{"compound": "TiZrSi₂", "space_group": "No. 65", "method": "DFT-PBEsol", "formation energy from the elements [eV/atom]": -0.60}
{"compound": "Al₄NiCu₂Ir", "space_group": "No. 25", "method": "DFT-r2SCAN", "remark": "doubtful: it includes the strain energy of another functional's geometry", "formation energy from the elements [eV/atom]": -0.56}